Simulation summary

Compound; System; Method; Remark; Result
gaseous Sc(NH2)3; name: triamidoscandium; G0W0@ωB97X-D3(BJ)//ωB97X-D3(BJ); not checked against measurements; "vertical ionization energy from occupied level 1 (counted from the HOMO, degenerate levels as one) 9.2 eV; vertical ionization energy from occupied level 2 (counted from the HOMO, degenerate levels as one) 11.9 eV; vertical ionization energy from occupied level 3 (counted from the HOMO, degenerate levels as one) 12.7 eV; vertical ionization energy from occupied level 4 (counted from the HOMO, degenerate levels as one) 15.5 eV; vertical ionization energy from occupied level 5 (counted from the HOMO, degenerate levels as one) 25.1 eV; vertical ionization energy from occupied level 6 (counted from the HOMO, degenerate levels as one) 38.0 eV"
gaseous NOI; name: iodooxonitrogen; G0W0@ωB97X-D3(BJ)//ωB97X-D3(BJ); -; "vertical ionization energy from occupied level 1 (counted from the HOMO, degenerate levels as one) 9.9 eV; vertical ionization energy from occupied level 2 (counted from the HOMO, degenerate levels as one) 9.9 eV; vertical ionization energy from occupied level 3 (counted from the HOMO, degenerate levels as one) 9.9 eV; vertical ionization energy from occupied level 4 (counted from the HOMO, degenerate levels as one) 17.6 eV; vertical ionization energy from occupied level 5 (counted from the HOMO, degenerate levels as one) 18.0 eV; vertical ionization energy from occupied level 6 (counted from the HOMO, degenerate levels as one) 18.4 eV"
gaseous [LiBr]2; name: lithium bromide dimer; G0W0@ωB97X-D3(BJ)//ωB97X-D3(BJ); -; vertical ionization energy from occupied level 1 (counted from the HOMO, degenerate levels as one) 10.1 eV
gaseous InMe2(NH3); name: amminedimethylindium; G0W0@ωB97X-D3(BJ)//ωB97X-D3(BJ); not checked against measurements; "vertical ionization energy from occupied level 1 (counted from the HOMO, degenerate levels as one) 6.1 eV; vertical ionization energy from occupied level 2 (counted from the HOMO, degenerate levels as one) 8.4 eV; vertical ionization energy from occupied level 3 (counted from the HOMO, degenerate levels as one) 8.9 eV; vertical ionization energy from occupied level 4 (counted from the HOMO, degenerate levels as one) 10.5 eV; vertical ionization energy from occupied level 5 (counted from the HOMO, degenerate levels as one) 10.9 eV; vertical ionization energy from occupied level 6 (counted from the HOMO, degenerate levels as one) 13.1 eV"
gaseous thiophene; -; G0W0@ωB97X-D3(BJ)//ωB97X-D3(BJ); -; "vertical ionization energy from occupied level 1 (counted from the HOMO, degenerate levels as one) 9.0 eV; vertical ionization energy from occupied level 2 (counted from the HOMO, degenerate levels as one) 9.4 eV; vertical ionization energy from occupied level 3 (counted from the HOMO, degenerate levels as one) 12.2 eV; vertical ionization energy from occupied level 4 (counted from the HOMO, degenerate levels as one) 13.2 eV; vertical ionization energy from occupied level 5 (counted from the HOMO, degenerate levels as one) 13.5 eV; vertical ionization energy from occupied level 6 (counted from the HOMO, degenerate levels as one) 13.7 eV"
gaseous TeO2; name: tellurium dioxide; G0W0@ωB97X-D3(BJ)//ωB97X-D3(BJ); -; vertical ionization energy from occupied level 1 (counted from the HOMO, degenerate levels as one) 11.0 eV
gaseous [MgF2]2; name: magnesium difluoride dimer; G0W0@ωB97X-D3(BJ)//ωB97X-D3(BJ); -; vertical ionization energy from occupied level 1 (counted from the HOMO, degenerate levels as one) 13.5 eV
gaseous LaCl3(OMe2); name: trichloro(dimethyl ether)lanthanum; G0W0@ωB97X-D3(BJ)//ωB97X-D3(BJ); not checked against measurements; "vertical ionization energy from occupied level 1 (counted from the HOMO, degenerate levels as one) 10.9 eV; vertical ionization energy from occupied level 2 (counted from the HOMO, degenerate levels as one) 11.2 eV; vertical ionization energy from occupied level 3 (counted from the HOMO, degenerate levels as one) 11.7 eV; vertical ionization energy from occupied level 4 (counted from the HOMO, degenerate levels as one) 12.5 eV; vertical ionization energy from occupied level 5 (counted from the HOMO, degenerate levels as one) 14.3 eV; vertical ionization energy from occupied level 6 (counted from the HOMO, degenerate levels as one) 15.3 eV"
gaseous InBr3(C2H4); name: tribromo(ethylene)indium; G0W0@ωB97X-D3(BJ)//ωB97X-D3(BJ); -; vertical ionization energy from occupied level 1 (counted from the HOMO, degenerate levels as one) 10.6 eV
gaseous WO2(NH2); name: amidodioxotungsten; G0W0@ωB97X-D3(BJ)//ωB97X-D3(BJ); not checked against measurements; "vertical ionization energy from occupied level 1 (counted from the HOMO, degenerate levels as one) 9.2 eV; vertical ionization energy from occupied level 2 (counted from the HOMO, degenerate levels as one) 11.2 eV; vertical ionization energy from occupied level 3 (counted from the HOMO, degenerate levels as one) 11.4 eV; vertical ionization energy from occupied level 4 (counted from the HOMO, degenerate levels as one) 11.9 eV; vertical ionization energy from occupied level 5 (counted from the HOMO, degenerate levels as one) 12.7 eV; vertical ionization energy from occupied level 6 (counted from the HOMO, degenerate levels as one) 13.1 eV"
gaseous Hf(NHMe)(NMe2)3; name: tris(dimethylamido)(methylamido)hafnium; G0W0@ωB97X-D3(BJ)//ωB97X-D3(BJ); not checked against measurements; "vertical ionization energy from occupied level 1 (counted from the HOMO, degenerate levels as one) 7.7 eV; vertical ionization energy from occupied level 2 (counted from the HOMO, degenerate levels as one) 8.1 eV; vertical ionization energy from occupied level 3 (counted from the HOMO, degenerate levels as one) 8.3 eV; vertical ionization energy from occupied level 4 (counted from the HOMO, degenerate levels as one) 8.7 eV; vertical ionization energy from occupied level 5 (counted from the HOMO, degenerate levels as one) 10.9 eV; vertical ionization energy from occupied level 6 (counted from the HOMO, degenerate levels as one) 11.5 eV"
gaseous ScH2; name: scandium dihydride; G0W0@ωB97X-D3(BJ)//ωB97X-D3(BJ); not checked against measurements; "vertical ionization energy from occupied level 1 (counted from the HOMO, degenerate levels as one) 6.7 eV; vertical ionization energy from occupied level 2 (counted from the HOMO, degenerate levels as one) 9.3 eV; vertical ionization energy from occupied level 3 (counted from the HOMO, degenerate levels as one) 10.2 eV; vertical ionization energy from occupied level 4 (counted from the HOMO, degenerate levels as one) 10.3 eV; vertical ionization energy from occupied level 5 (counted from the HOMO, degenerate levels as one) 38.2 eV; vertical ionization energy from occupied level 6 (counted from the HOMO, degenerate levels as one) 39.1 eV"
gaseous FeI2(CO)3; name: tricarbonyldiiodoiron; G0W0@ωB97X-D3(BJ)//ωB97X-D3(BJ); "not checked against measurements; a ground state's spin is unsure"; "vertical ionization energy from occupied level 1 (counted from the HOMO, degenerate levels as one) 8.6 eV; vertical ionization energy from occupied level 2 (counted from the HOMO, degenerate levels as one) 9.1 eV; vertical ionization energy from occupied level 3 (counted from the HOMO, degenerate levels as one) 9.2 eV; vertical ionization energy from occupied level 4 (counted from the HOMO, degenerate levels as one) 9.2 eV; vertical ionization energy from occupied level 5 (counted from the HOMO, degenerate levels as one) 9.3 eV; vertical ionization energy from occupied level 6 (counted from the HOMO, degenerate levels as one) 9.5 eV"
gaseous PbH3; name: lead trihydride; G0W0@ωB97X-D3(BJ)//ωB97X-D3(BJ); not checked against measurements; "vertical ionization energy from occupied level 1 (counted from the HOMO, degenerate levels as one) 8.4 eV; vertical ionization energy from occupied level 2 (counted from the HOMO, degenerate levels as one) 11.2 eV; vertical ionization energy from occupied level 3 (counted from the HOMO, degenerate levels as one) 11.7 eV; vertical ionization energy from occupied level 4 (counted from the HOMO, degenerate levels as one) 17.2 eV; vertical ionization energy from occupied level 5 (counted from the HOMO, degenerate levels as one) 17.9 eV"
gaseous H3PO3; name: phosphonic acid; G0W0@ωB97X-D3(BJ)//ωB97X-D3(BJ); -; "vertical ionization energy from occupied level 1 (counted from the HOMO, degenerate levels as one) 11.8 eV; vertical ionization energy from occupied level 2 (counted from the HOMO, degenerate levels as one) 13.3 eV; vertical ionization energy from occupied level 3 (counted from the HOMO, degenerate levels as one) 14.0 eV; vertical ionization energy from occupied level 4 (counted from the HOMO, degenerate levels as one) 15.7 eV; vertical ionization energy from occupied level 5 (counted from the HOMO, degenerate levels as one) 16.7 eV; vertical ionization energy from occupied level 6 (counted from the HOMO, degenerate levels as one) 17.4 eV"
gaseous ZrCl4(C2H4); name: tetrachloro(ethylene)zirconium; G0W0@ωB97X-D3(BJ)//ωB97X-D3(BJ); not checked against measurements; "vertical ionization energy from occupied level 1 (counted from the HOMO, degenerate levels as one) 11.1 eV; vertical ionization energy from occupied level 2 (counted from the HOMO, degenerate levels as one) 11.6 eV; vertical ionization energy from occupied level 3 (counted from the HOMO, degenerate levels as one) 11.9 eV; vertical ionization energy from occupied level 4 (counted from the HOMO, degenerate levels as one) 12.4 eV; vertical ionization energy from occupied level 5 (counted from the HOMO, degenerate levels as one) 12.8 eV; vertical ionization energy from occupied level 6 (counted from the HOMO, degenerate levels as one) 13.2 eV"
gaseous ClNO; name: nitrosyl chloride; G0W0@ωB97X-D3(BJ)//ωB97X-D3(BJ); -; "vertical ionization energy from occupied level 1 (counted from the HOMO, degenerate levels as one) 11.3 eV; vertical ionization energy from occupied level 2 (counted from the HOMO, degenerate levels as one) 11.9 eV; vertical ionization energy from occupied level 3 (counted from the HOMO, degenerate levels as one) 18.3 eV; vertical ionization energy from occupied level 4 (counted from the HOMO, degenerate levels as one) 18.8 eV"
gaseous SrF; name: strontium monofluoride; G0W0@ωB97X-D3(BJ)//ωB97X-D3(BJ); not checked against measurements; "vertical ionization energy from occupied level 1 (counted from the HOMO, degenerate levels as one) 5.7 eV; vertical ionization energy from occupied level 2 (counted from the HOMO, degenerate levels as one) 12.0 eV; vertical ionization energy from occupied level 3 (counted from the HOMO, degenerate levels as one) 12.4 eV; vertical ionization energy from occupied level 4 (counted from the HOMO, degenerate levels as one) 32.8 eV"
gaseous RuF3(NH2); name: amidotrifluororuthenium; G0W0@ωB97X-D3(BJ)//ωB97X-D3(BJ); "not checked against measurements; a ground state's spin is unsure"; "vertical ionization energy from occupied level 1 (counted from the HOMO, degenerate levels as one) 11.0 eV; vertical ionization energy from occupied level 2 (counted from the HOMO, degenerate levels as one) 11.2 eV; vertical ionization energy from occupied level 3 (counted from the HOMO, degenerate levels as one) 11.8 eV; vertical ionization energy from occupied level 4 (counted from the HOMO, degenerate levels as one) 12.3 eV; vertical ionization energy from occupied level 5 (counted from the HOMO, degenerate levels as one) 12.5 eV; vertical ionization energy from occupied level 6 (counted from the HOMO, degenerate levels as one) 12.9 eV"
gaseous SnF2(OH); name: difluoro(hydroxo)tin; G0W0@ωB97X-D3(BJ)//ωB97X-D3(BJ); not checked against measurements; "vertical ionization energy from occupied level 1 (counted from the HOMO, degenerate levels as one) 10.6 eV; vertical ionization energy from occupied level 2 (counted from the HOMO, degenerate levels as one) 12.6 eV; vertical ionization energy from occupied level 3 (counted from the HOMO, degenerate levels as one) 12.8 eV; vertical ionization energy from occupied level 4 (counted from the HOMO, degenerate levels as one) 13.2 eV; vertical ionization energy from occupied level 5 (counted from the HOMO, degenerate levels as one) 13.9 eV; vertical ionization energy from occupied level 6 (counted from the HOMO, degenerate levels as one) 14.5 eV"
gaseous GeH3(NiPr2); name: (diisopropylamino)germane; G0W0@ωB97X-D3(BJ)//ωB97X-D3(BJ); -; "vertical ionization energy from occupied level 1 (counted from the HOMO, degenerate levels as one) 8.1 eV; vertical ionization energy from occupied level 2 (counted from the HOMO, degenerate levels as one) 11.0 eV; vertical ionization energy from occupied level 3 (counted from the HOMO, degenerate levels as one) 11.8 eV; vertical ionization energy from occupied level 4 (counted from the HOMO, degenerate levels as one) 12.1 eV; vertical ionization energy from occupied level 5 (counted from the HOMO, degenerate levels as one) 12.1 eV; vertical ionization energy from occupied level 6 (counted from the HOMO, degenerate levels as one) 12.7 eV"
gaseous Zn(OH)(hfac); name: (hexafluoroacetylacetonato)(hydroxo)zinc; G0W0@ωB97X-D3(BJ)//ωB97X-D3(BJ); -; vertical ionization energy from occupied level 1 (counted from the HOMO, degenerate levels as one) 10.5 eV
gaseous Ru(CO)4(thf); name: tetracarbonyl(tetrahydrofuran)ruthenium; G0W0@ωB97X-D3(BJ)//ωB97X-D3(BJ); not checked against measurements; "vertical ionization energy from occupied level 1 (counted from the HOMO, degenerate levels as one) 7.6 eV; vertical ionization energy from occupied level 2 (counted from the HOMO, degenerate levels as one) 9.3 eV; vertical ionization energy from occupied level 3 (counted from the HOMO, degenerate levels as one) 11.4 eV; vertical ionization energy from occupied level 4 (counted from the HOMO, degenerate levels as one) 13.0 eV; vertical ionization energy from occupied level 5 (counted from the HOMO, degenerate levels as one) 13.1 eV; vertical ionization energy from occupied level 6 (counted from the HOMO, degenerate levels as one) 13.5 eV"
gaseous SbHF2; name: difluorohydridoantimony; G0W0@ωB97X-D3(BJ)//ωB97X-D3(BJ); -; vertical ionization energy from occupied level 1 (counted from the HOMO, degenerate levels as one) 11.0 eV